DFT results

MgSn2Se3 [C2/m, monoclinic], C2/m ordering; MACE-MPA-0 (machine-learned potential); isotropic shear modulus μ (Hill approximation): 20.77 GPa; VRH-averaged elastic modulus E: 54.70 GPa; highest Γ-point phonon frequency of the simulation cell: 180.7 cm⁻¹; ΔE relative to the Immm configuration: -2.557 meV atom⁻¹; Poisson's ratio (Voigt–Reuss–Hill average): 0.317; isotropic aggregate VP: 3.807 km s⁻¹
FeIr4Mg3 [P4/mmm, tetragonal]; MACE-MPA-0 (machine-learned potential); isotropic shear modulus μ (Hill approximation): 80.77 GPa; VRH-averaged elastic modulus E: 210.0 GPa; c11: 299.5 GPa; c12: 84.10 GPa; c13: 138.1 GPa; c33: 253.2 GPa
YCuS2 [P3m1, trigonal]; SevenNet-l3i5 (machine-learned potential); isotropic shear modulus μ (Hill approximation): 26.41 GPa; VRH-averaged elastic modulus E: 71.05 GPa; relative total energy (C2/m phase taken as zero): 5.74 meV atom⁻¹; Poisson's ratio (Voigt–Reuss–Hill average): 0.345; isotropic aggregate VP: 5.037 km s⁻¹; transverse sound velocity vt of the polycrystalline aggregate: 2.450 km s⁻¹
Nb7Co [Im-3m, cubic]; PET-OMat-S (machine-learned potential); isotropic shear modulus μ (Hill approximation): 32.38 GPa; VRH-averaged elastic modulus E: 91.58 GPa; c11: 260.7 GPa; c12: 136.3 GPa; c44: 20.24 GPa; Poisson's ratio (Voigt–Reuss–Hill average): 0.414
RbAlAsH [P63mc, hexagonal]; vdW-DF3-opt1; isotropic shear modulus μ (Hill approximation): 24.05 GPa; VRH-averaged elastic modulus E: 59.30 GPa; c11: 78.91 GPa; c12: 30.59 GPa; c13: 17.81 GPa
Mg3Rh4Ga [P4/mmm, tetragonal]; DFT (PBEsol); isotropic shear modulus μ (Hill approximation): 75.34 GPa; VRH-averaged elastic modulus E: 192.4 GPa; c11: 232.4 GPa; c12: 106.7 GPa; c13: 102.5 GPa; c33: 208.2 GPa
ScTiCoZn [P4mm, tetragonal]; MACE-MPA-0 (machine-learned potential); isotropic shear modulus μ (Hill approximation): 41.28 GPa; VRH-averaged elastic modulus E: 108.7 GPa; c11: 156.2 GPa; c12: 81.40 GPa; c13: 75.74 GPa; c33: 120.8 GPa
CuAlS2 [P42/m, tetragonal]; PET-OMat-S (machine-learned potential); isotropic shear modulus μ (Hill approximation): 6.05 GPa; VRH-averaged elastic modulus E: 14.91 GPa; c11: 15.43 GPa; c12: 0.18 GPa; c13: 1.86 GPa; c33: 63.13 GPa
CuFeP2 [P21/m, monoclinic]; PET-OMat-S (machine-learned potential); isotropic shear modulus μ (Hill approximation): 56.21 GPa; VRH-averaged elastic modulus E: 148.3 GPa; Poisson's ratio (Voigt–Reuss–Hill average): 0.319; isotropic aggregate VP: 5.939 km s⁻¹; transverse sound velocity vt of the polycrystalline aggregate: 3.062 km s⁻¹; Debye temperature (elastic): 439.1 K
Al2Ga2PAs3 [F-43m, cubic]; GFN1-xTB (tight binding); isotropic shear modulus μ (Hill approximation): 31.61 GPa; VRH-averaged elastic modulus E: 81.31 GPa; c11: 92.14 GPa; c12: 49.05 GPa; c44: 40.86 GPa; Poisson's ratio (Voigt–Reuss–Hill average): 0.286
Li2RaPbSe4 [I-42m, tetragonal]; PET-MAD-S 1.6 (machine-learned potential); isotropic shear modulus μ (Hill approximation): 13.81 GPa; VRH-averaged elastic modulus E: 35.57 GPa; c11: 50.36 GPa; c12: 22.09 GPa; c13: 18.86 GPa; c33: 35.68 GPa
Ni6Ge2Si [P-62m, hexagonal]; PET-OMat-S (machine-learned potential); isotropic shear modulus μ (Hill approximation): 38.39 GPa; VRH-averaged elastic modulus E: 105.8 GPa; c11: 270.1 GPa; c12: 129.3 GPa; c13: 166.3 GPa; c33: 145.2 GPa
MoPt3 [R-3m, rhombohedral]; EAM (force field); isotropic shear modulus μ (Hill approximation): 45.07 GPa; VRH-averaged elastic modulus E: 127.0 GPa; c11: 317.8 GPa; c12: 202.5 GPa; c13: 183.2 GPa; c33: 324.0 GPa
Cd2Ge2Sb3P [C2]; MACE-MPA-0 (machine-learned potential); isotropic shear modulus μ (Hill approximation): 12.67 GPa; VRH-averaged elastic modulus E: 34.36 GPa; Poisson's ratio (Voigt–Reuss–Hill average): 0.356; isotropic aggregate VP: 3.252 km s⁻¹; transverse sound velocity vt of the polycrystalline aggregate: 1.540 km s⁻¹; Debye temperature (elastic): 166.4 K
C6H18N8O6Te2 [P-1, triclinic]; rVV10; isotropic shear modulus μ (Hill approximation): 9.01 GPa; VRH-averaged elastic modulus E: 22.50 GPa; Poisson's ratio (Voigt–Reuss–Hill average): 0.248
Ba5Ga5Ge [P-6m2, hexagonal]; PET-OMAD-S (machine-learned potential); isotropic shear modulus μ (Hill approximation): 18.10 GPa; VRH-averaged elastic modulus E: 45.45 GPa; c11: 53.82 GPa; c12: 13.84 GPa; c13: 18.39 GPa; c33: 74.28 GPa
NbTaV2C4 [C2/m, monoclinic]; PET-OMat-S (machine-learned potential); isotropic shear modulus μ (Hill approximation): 177.1 GPa; VRH-averaged elastic modulus E: 439.1 GPa; Poisson's ratio (Voigt–Reuss–Hill average): 0.240; isotropic aggregate VP: 7.753 km s⁻¹; transverse sound velocity vt of the polycrystalline aggregate: 4.535 km s⁻¹; Debye temperature (elastic): 690.0 K
Mg3CdWO6 [R3m]; PET-OMat-S (machine-learned potential); isotropic shear modulus μ (Hill approximation): 30.59 GPa; VRH-averaged elastic modulus E: 84.03 GPa; c11: 165.5 GPa; c12: 124.3 GPa; c13: 54.82 GPa; c33: 202.1 GPa
HfCr2In [P4/mmm]; r2SCAN meta-GGA (remark: not the ground state); isotropic shear modulus μ (Hill approximation): 70.50 GPa; VRH-averaged elastic modulus E: 174.0 GPa; c11: 206.4 GPa; c12: 54.11 GPa; c13: 79.38 GPa; c33: 147.1 GPa
Fe3Zn [Fm-3m]; r2SCAN meta-GGA (remark: doubtful: the cell is unstable against strain in DFT); isotropic shear modulus μ (Hill approximation): 48.50 GPa; VRH-averaged elastic modulus E: 132.0 GPa; c11: 174.1 GPa; c12: 150.2 GPa; c44: 110.8 GPa; Poisson's ratio (Voigt–Reuss–Hill average): 0.361
Pd3Ag [Cmmm, orthorhombic]; CHGNet 0.3.0 (machine-learned potential); isotropic shear modulus μ (Hill approximation): 23.71 GPa; VRH-averaged elastic modulus E: 67.17 GPa; Poisson's ratio (Voigt–Reuss–Hill average): 0.416; isotropic aggregate VP: 3.857 km s⁻¹; transverse sound velocity vt of the polycrystalline aggregate: 1.461 km s⁻¹; Debye temperature (elastic): 196.0 K
In4Hf2GeO12 [P1]; PET-MAD-S 1.6 (machine-learned potential); isotropic shear modulus μ (Hill approximation): 73.26 GPa; VRH-averaged elastic modulus E: 194.8 GPa; Poisson's ratio (Voigt–Reuss–Hill average): 0.329; isotropic aggregate VP: 6.024 km s⁻¹; transverse sound velocity vt of the polycrystalline aggregate: 3.039 km s⁻¹; Debye temperature (elastic): 444.2 K
CaSnSb2O8 [C2/m, monoclinic]; SevenNet-l3i5+D3(BJ) (machine-learned potential); isotropic shear modulus μ (Hill approximation): 72.77 GPa; VRH-averaged elastic modulus E: 189.6 GPa; Poisson's ratio (Voigt–Reuss–Hill average): 0.302; isotropic aggregate VP: 6.670 km s⁻¹; transverse sound velocity vt of the polycrystalline aggregate: 3.550 km s⁻¹; Debye temperature (elastic): 506.0 K
NpN [Fm-3m, cubic]; HSE06 hybrid DFT (remark: doubtful); isotropic shear modulus μ (Hill approximation): 94.36 GPa; VRH-averaged elastic modulus E: 243.2 GPa; c11: 355.5 GPa; c12: 109.7 GPa; c44: 78.99 GPa; Poisson's ratio (Voigt–Reuss–Hill average): 0.288
Pt5Ni7 [Cm, monoclinic]; EAM (force field); isotropic shear modulus μ (Hill approximation): 57.99 GPa; VRH-averaged elastic modulus E: 158.8 GPa; Poisson's ratio (Voigt–Reuss–Hill average): 0.369; isotropic aggregate VP: 4.226 km s⁻¹; transverse sound velocity vt of the polycrystalline aggregate: 1.925 km s⁻¹; Debye temperature (elastic): 280.2 K
NbVAu8Ag2 [P4/mmm, tetragonal]; PET-OMat-S (machine-learned potential); isotropic shear modulus μ (Hill approximation): 27.39 GPa; VRH-averaged elastic modulus E: 76.52 GPa; c11: 159.2 GPa; c12: 86.51 GPa; c13: 118.0 GPa; c33: 156.9 GPa
CN [Pnnm, orthorhombic]; r2SCAN meta-GGA; isotropic shear modulus μ (Hill approximation): 349.1 GPa; VRH-averaged elastic modulus E: 791.6 GPa; Poisson's ratio (Voigt–Reuss–Hill average): 0.134; isotropic aggregate VP: 15.36 km s⁻¹; transverse sound velocity vt of the polycrystalline aggregate: 9.983 km s⁻¹
RbYbSe2 [P63/mmc]; PET-OMat-S (machine-learned potential); isotropic shear modulus μ (Hill approximation): 22.05 GPa; VRH-averaged elastic modulus E: 55.00 GPa; c11: 68.61 GPa; c12: 22.68 GPa; c13: 19.42 GPa; c33: 66.30 GPa
BaMgAg2Ta2O8 [P-3, trigonal]; N12; isotropic shear modulus μ (Hill approximation): 28.59 GPa; VRH-averaged elastic modulus E: 77.03 GPa; c11: 136.5 GPa; c12: 89.51 GPa; c13: 50.24 GPa
SrZn2O3 [Immm, orthorhombic]; rigid-ion Morse (force field); isotropic shear modulus μ (Hill approximation): 59.78 GPa; VRH-averaged elastic modulus E: 154.6 GPa; Poisson's ratio (Voigt–Reuss–Hill average): 0.293; isotropic aggregate VP: 5.785 km s⁻¹; transverse sound velocity vt of the polycrystalline aggregate: 3.129 km s⁻¹; Debye temperature (elastic): 453.2 K
Zr5WZn2 [I4/mmm, tetragonal], lattice parameters set to Ti5WZn2 values; PET-OMAD-S (machine-learned potential); isotropic shear modulus μ (Hill approximation): 39.04 GPa; VRH-averaged elastic modulus E: 110.8 GPa; c11: 353.3 GPa; c12: 172.4 GPa; c13: 210.3 GPa; c33: 226.7 GPa
Ag2ZnAlTe4 [Aem2, orthorhombic]; PET-OMat-S (machine-learned potential); isotropic shear modulus μ (Hill approximation): 11.76 GPa; VRH-averaged elastic modulus E: 32.20 GPa; highest Γ-point phonon frequency of the simulation cell: 308.8 cm⁻¹; ΔE relative to the I-4 configuration: 8.849 meV atom⁻¹; Poisson's ratio (Voigt–Reuss–Hill average): 0.369; isotropic aggregate VP: 3.219 km s⁻¹